crystal, space group, case, functional, remark, result
Mn, P63/mmc, at 5 GPa, PBEsol, -, DOS near EF (about ±0.2 eV) 1.293 states/eV per atom
Mn2BiSb3, "Fmm2, orthorhombic", in the Ti2BiSb3 lattice, HSE06, -, DOS near EF (about ±0.2 eV) 0.371 states/eV per atom; near-EF spin polarization -23.72 %; maximum local spin moment 4.108 Bohr magnetons
Ba2Pd6GaAs, "R-3m, rhombohedral", "-1.5% strain along [0001], no Poisson relaxation", r2SCAN+rVV10, "doubtful: the average over energy may be far from the value at the Fermi level itself, and can even change the other way", DOS near EF (about ±0.2 eV) 0.281 states/eV per atom
HfTa2Te6, C2/m, at 3 GPa, r2SCAN+D3(BJ), -, DOS near EF (about ±0.2 eV) 0.503 states/eV per atom
ZrNiSi, P63mc, on the lattice of ZrPdSi, TASK, -, DOS near EF (about ±0.2 eV) 0.221 states/eV per atom
yttrium disilicide (YSi2), "C2/m, monoclinic", -, PBEsol, -, DOS near EF (about ±0.2 eV) 0.221 states/eV per atom; polycrystalline shear modulus in the Voigt-Reuss-Hill approximation 59.27 GPa; Young's modulus E in the Hill approximation 147.3 GPa; E − E(I41/amd) -17.35 meV/atom; ν (Hill average) 0.243; longitudinal sound speed in the polycrystalline material 6.459 km s⁻¹
LaCu2Ga, "P6_3/mmc, hexagonal", -, mBEEF, -, DOS near EF (about ±0.2 eV) 0.806 states/eV per atom
Ba3Ge2Si2, "Immm, orthorhombic", -, LDA, -, DOS near EF (about ±0.2 eV) 0.595 states/eV per atom
W2Ru7Co, "P3m1, trigonal", +6.75% [1-100]/[0001] shear strain, BEEF-vdW, -, DOS near EF (about ±0.2 eV) 0.935 states/eV per atom; near-EF spin polarization -3.27 %; maximum local spin moment 0.662 Bohr magnetons
ZrIrNiSn, "R3m, rhombohedral", -, r2SCAN, -, DOS near EF (about ±0.2 eV) 0.732 states/eV per atom; mean Fermi velocity ⟨vF⟩ 3.218 10⁵ m/s
CoPt5, "C2/m, monoclinic", at 16 gigapascals, AM05, -, DOS near EF (about ±0.2 eV) 1.317 states/eV per atom; near-EF spin polarization -20.57 %; maximum local spin moment 1.955 Bohr magnetons
Ti4GaSn, "P-6m2, hexagonal", under biaxial strain of +0.5% in the (0001) plane, PBEsol, -, DOS near EF (about ±0.2 eV) 1.030 states/eV per atom; strain energy per atom 0.355 meV/atom; average of the two in-plane principal stresses (tension taken as positive) 1.503 GPa
Hf4CN, "Cmmm, orthorhombic", -, optB88-vdW, -, DOS near EF (about ±0.2 eV) 0.510 states/eV per atom
Ta2MnFeIr2Al2, "P-4m2, tetragonal", -, HSE06, -, DOS near EF (about ±0.2 eV) 0.113 states/eV per atom; near-EF spin polarization 95.95 %; maximum local spin moment 1.808 Bohr magnetons
Hf2Zr6ON, "Fm-3m, cubic", +0.5% [110] uniaxial strain, r2SCAN, -, "DOS near EF (about ±0.2 eV) 0.773 states/eV per atom; strain energy per atom 0.278 meV/atom; uniaxial stress (+ tensile, − compressive) 0.984 GPa"
B2 cobalt monoaluminide, "Pm-3m, cubic", -, MS2, -, DOS near EF (about ±0.2 eV) 0.352 states/eV per atom; mean Fermi velocity ⟨vF⟩ 2.615 10⁵ m/s
YV2Ru3, "P4/mmm, tetragonal", -, r2SCAN, "doubtful: the average over energy may be far from the value at the Fermi level itself, and can even change the other way", DOS near EF (about ±0.2 eV) 0.779 states/eV per atom
MoTiCSi, R3m, at 1.5 GPa, r2SCAN, -, DOS near EF (about ±0.2 eV) 0.738 states/eV per atom; mean Fermi velocity ⟨vF⟩ 3.546 10⁵ m/s
In3AlP4, R-3m, -3% uniaxial strain along [0001], HSE06, -, DOS near EF (about ±0.2 eV) 0.337 states/eV per atom
Y2Mn2Ga2B, "C2/m, monoclinic", under biaxial strain of +0.5% in the (100) plane, AM05, -, DOS near EF (about ±0.2 eV) 0.632 states/eV per atom
LaCuGe, "P-6m2, hexagonal", in the UCuGe lattice, rVV10, -, DOS near EF (about ±0.2 eV) 0.577 states/eV per atom; mean Fermi velocity ⟨vF⟩ 3.137 10⁵ m/s
TiTaSi, "I4/mmm, tetragonal", -, r2SCAN, -, DOS near EF (about ±0.2 eV) 0.495 states/eV per atom
NbSnPtTe6, "R3, rhombohedral", "+2% biaxial strain parallel to (0001), zero out-of-plane strain", optB88-vdW, -, DOS near EF (about ±0.2 eV) 0.471 states/eV per atom
ZrAl3-type Pd3In, "I4/mmm, tetragonal", +1% [001] uniaxial strain, PBEsol, "doubtful: the average over energy may be far from the value at the Fermi level itself, and can even change the other way", DOS near EF (about ±0.2 eV) 0.498 states/eV per atom